ωB97X-D3(BJ) gives gaseous RuH(PF3)2⁺ (singlet, cation of: hydridobis(trifluorophosphine)ruthenium) a Hirshfeld charge on Ru of 0.46 e, a Hirshfeld charge on H of -0.02 e and a Hirshfeld charge on each trifluorophosphine ligand of 0.28 e.
r2SCAN+rVV10 gives one Li atom on free-standing monolayer h-BN with a 21.8° tilt boundary of pentagons and heptagons, with B-B bonds (remark: not checked against measurements) a permeation barrier through the sheet from the upper side, relative to the adsorption site where the atom lands of 2.60 eV and a through-sheet diffusion barrier from below, starting at the landing site of 2.33 eV.
DFT-PBEsol gives an iron–vacancy defect pair (Fe_In–V_In) in bixbyite diindium trioxide (space group Ia-3) (at the energy minimum of the migration path) (remark: a rival form or path lies close; not checked against measurements) an Ω_rel for q = -3 with E_F at the valence-band maximum of 0.8 Å3 and a defect relaxation volume in charge state -3 at E_F = E_CBM of -15.1 Å3.
LC-ωPBE-D3(BJ)/SMD//B3LYP-D4 gives the aqueous cleavage of the Si-N bond of Si(NH2)3-NHSi(CH3)3 (a cluster model of SiCN) by HF (3 further explicit waters, etchant at 1 mol/L, associative path) (remark: this method missed its lab check; probably overstates the barrier, as another protonated group would leave first; ωB97M-V's Si-N barriers are far below those from measured etch rates) a Gibbs free energy of activation ΔG‡ at 25 °C for the greatest climb from the reactants or any previously reached minimum of 49.6 kJ/mol and a log10(k_Eyring/s⁻¹) per bond at 25 °C with 1 mol/L etchant of 4.1.
r2SCAN + a Boltzmann size-effect model gives L12 Ir3Sc ((110) single crystal, transport along [001], fully diffuse surface scattering (p = 0)) (remark: not checked against measurements; its bulk resistivity comes from a calculation that missed its lab check) a resistivity of a 5 nm wide square wire at 295 K of 36.2 μΩ-cm, a resistivity of a 10 nm wide square wire at 295 K of 28.6 μΩ-cm and a resistivity of a 20 nm wide square wire at 295 K of 24.8 μΩ-cm.
r2SCAN+rVV10 gives the coincidence interface of C54 TiSi2(001) with Ti-terminated TiN(111) (lattice-matched with 7:19 surface cells at a relative rotation of 4.2°, TiN lattice strained -3.1% and -3.6%, lattice parameters ordered a < b < c) (remark: not checked against measurements; an idealized interface; the partner is strained, as a thick film wouldn't be; the interface was relaxed in a higher electronic state) a W_cl inside TiSi2 (interfacial TiSi2 layer stays attached) of 3.40 J m⁻².
rev-vdW-DF2 with spin-orbit coupling predicts that the AbC/AcB structure of antiparallel (AP) bilayer SnSe2 (-2% equibiaxial strain, bottom-up stacking notation, uppercase anions) (remark: not checked against measurements) has a VB edge position at Γ relative to E_vac on the upper side of -5.803 eV, a fraction of the VBM probability density in layer 1 from the bottom of 66 %, a fraction of the VBM probability density in layer 2 from the bottom of 34 %, an E_CBM(M) − E_vac (top side) of -5.431 eV, a wavefunction weight on layer 1 from the bottom at the conduction band edge E_c of 35 % and a wavefunction weight on layer 2 from the bottom at the conduction band edge E_c of 65 %.
B2GP-PLYP-D3(BJ)//ωB97X-D3(BJ) gives the gas-phase dissociative ionization e⁻ + MgH(OEt) → MgH + OEt⁺ (rearranged) + 2 e⁻ (remark: not checked against measurements) a thermodynamic energy threshold E_thr at 0 K of 10.46 eV.
ωB97M-V//ωB97X-D3(BJ) gives the unimolecular decomposition CoCl3⁻ → Cl + CoCl2⁻ in vacuum (remark: not checked against measurements) a 0 K dissociation energy of 3.70 eV.
LAK on r2SCAN geometries predicts that an O atom (bonded to 3 In and 1 Zn; 3.03 Å from the defect) at interstitial H (charge -1; as H on metal; nearest metals In at 1.8 Å, Zn at 2.0 Å, Zn at 2.5 Å, Ga at 3.2 Å and Zn at 3.2 Å) in amorphous InGaZnO4 (cooled at 270 K/ps) (remark: such values missed their lab check; a learned potential made the glass; usually not the lowest form at this charge; includes a lasting rearrangement of the glass) has a ¹⁷O NMR quadrupolar coupling parameter C_Q of 2.66 MHz.
DD-PBE0 on HSE06 geometries gives Co on Si's site in diamond cubic Si (space group Fd-3m) (charge -1, spin 1, about Cs symmetry, nucleus: Si with 4 Si at 2.34 to 2.36 Å, 3.9 Å from the atom with the most spin) a net unpaired spin inside the atomic Voronoi polyhedron of 0.024 electrons.
r2SCAN-D4/SMD//B3LYP-D4 predicts that the reaction in which HO2⁻ in water oxidizes the silicon–silicon bond of the Si model cluster SiH2(SiH3)-SiH3 (3 additional explicit water molecules, 1 M etchant, stepwise oxidation) (remark: this method missed its lab check) has a Gibbs free energy of activation ΔG‡ at 25 °C for the greatest climb from the reactants or any previously reached minimum of 28.2 kJ/mol and a log10(k_Eyring/s⁻¹) per bond at 25 °C with 1 mol/L etchant of 7.9.
ωB97M-V//ωB97X-D3(BJ) gives gaseous WOBr4 (name: tetrabromooxotungsten) (remark: not checked against measurements) a vertical ionization energy of 10.14 eV, an adiabatic ionization energy (rearranged cation) of 9.38 eV, an EA_v of 3.86 eV, an adiabatic electron affinity EA_ad of 4.04 eV and a vertical detachment energy of the anion of 4.18 eV.
transition-state theory on optB88-vdW//r2SCAN+rVV10 gives the reaction O-H* + Hf(MeCp)2Me(OMe) → O-Hf(MeCp)2Me* + MeOH (Hf(MeCp)2Me(OMe) = methoxo(methyl)bis(methylcyclopentadienyl)hafnium) at a full inhibitor layer of butylphosphonic acid (bound by BuPO3H2 + OH* → PC4H10O3* + H2O; 3.4 per nm²) on a-SiO2 with a surface OH coverage of 4.1 per nm² (1.45 nm² surface unit cell, gas-phase pressure of 10 Pa) (remark: not checked against measurements; a higher saddle may lie on the way; a spectator ligand has slipped on or left its metal; an unconfirmed saddle; one patch of a glass that a learned potential made; the slab has a lower form; with estimated vibrations) a log k (base 10, k in s⁻¹) for the surface reaction from the adsorbed state at 250 °C of -21.4.
LAK on r2SCAN geometries predicts that a Ga atom (bonded to 3 O and 1 H; to 4 O without the defect; 1.71 Å from the defect) at an O vacancy holding one H (charge +1; as H on metal; the missing O was bonded to 3 Ga; nearest metals Ga at 1.7 Å, Ga at 1.9 Å, Ga at 2.0 Å, Zn at 3.5 Å and Zn at 3.5 Å) in amorphous phase of In-Ga-Zn-O with 1:3:2 cation stoichiometry (remark: such values missed their lab check; a learned potential made the glass) has a ⁷¹Ga QCC (C_Q) of 33.7 MHz.
r2SCAN+rVV10 predicts that polar orthorhombic (Pca21) ZrO2 with Ge on 6.25% of the cation sites (clamped to the polar phase's (001) plane at +2% biaxial strain, in its own lowest orientation, one quasi-random Zr30Ge2O64 cell) (remark: not checked against measurements) has a computed electronic band gap (counting any defect levels) of 4.34 eV.
harmonic transition-state theory on RPBE//rev-vdW-DF2 predicts that the dissociation step *Mo(CO)2 → *Mo(CO) + *CO on the (110) facet of Mo (remark: an earlier saddle may be higher; the saddle is mainly another motion than the bond's breaking) has a log10 k_f(200 °C) in s⁻¹ of 8.8, a log10 k_f(300 °C) in s⁻¹ of 9.6, a log10 k_f(400 °C) in s⁻¹ of 10.1 and a common logarithm of the rate constant of the back reaction in s⁻¹ per site, at 300 °C and unit coverages of 12.0.
LAK on r2SCAN geometries predicts that Si3Ge (P-4m2) with Ga on 6.25% of the Ge sites (7.5×10²⁰ cm⁻³) (ordered alloy, periodic array of neutral dopants, at the undoped r2SCAN lattice, no spin-orbit coupling) (remark: not checked against measurements) has a free-hole-to-acceptor ratio p/N_A of 1.
DFT-HSE06 gives vacant O site near the boundary between Al2O3 and GaN(0001) (in a-Al2O3, 0.8 Å from interface 1 with the Ga face (0001) of GaN, bonded to 2 Al and 1 Ga) (remark: one site in one model) a total spin magnetisation in charge state +2 of 0.00 Bohr magnetons and a d_min(Al–Al) across the vacancy, q = +2 of 2.94 Å.
DFT-r2SCAN gives the (411) twin boundary in rutile SnO2 (remark: not checked against measurements; a lower structure may exist; the cut leaves faces that lie above the crystal's plain ones) a work of separation of 1.88 J m⁻².
PBE0-D4//rev-vdW-DF2 gives solid Os(C7H8)(C6H8) (C7H8 has SMILES Cc1ccccc1, C6H8 has SMILES C1=CCCC=C1) (molecular solid, space group: P-1, formula units per primitive cell: 2, packing: hypothetical, from the Ru analog) (remark: the same calculation in rev-vdW-DF2 missed its lab check on differences between like compounds; melting and decomposition are ignored; this method overstates metal-organics' vapor pressures, on average over tenfold) a vapour pressure at 25 °C expressed as log₁₀(p/Pa) of 0.9, a vapour pressure at 50 °C expressed as log₁₀(p/Pa) of 2.1, a vapour pressure at 100 °C expressed as log₁₀(p/Pa) of 4.0, a vapour pressure at 150 °C expressed as log₁₀(p/Pa) of 5.4 and a temperature for a sublimation pressure of 1 Torr of 324 K.
PBEsol + Landauer transport gives the C11b MoSi2(110) / CsCl-type IrAl(110) junction (stack given from the bottom upwards, 8:11 matched surface cells, coherency strain up to 2%, azimuthal misorientation 13° between successive crystals' close-packed rows) (remark: the same calculation in r2SCAN missed its lab check on sharp joins of pure metals; an idealized interface; sensitive to the cell, as the crystal has few channels) a specific resistance of 22.3 fΩ m², a ⟨R⟩ for electrons incident from the bottom MoSi2 of 69.5 %, an average electron reflection probability on incidence from the upper IrAl of 89.4 % and a specific Landauer conductance (per unit area) of 0.03569 ×10¹⁵ S/m².
r2SCAN+rVV10 predicts that the rutile polymorph of TiO2 ((111) thin film, +3% in-plane biaxial strain, Cc symmetry) (remark: not checked against measurements) has an elastic strain energy relative to the stress-free state of 62.1 meV per formula unit and an average in-plane normal stress (positive in tension) of 9.4 GPa.
ωB97M-V//ωB97X-D3(BJ) gives formation of the O⁺ fragment ion from gaseous AsOBr⁺ by neutral loss of AsBr (remark: not checked against measurements) a 0 K dissociation energy of 8.43 eV.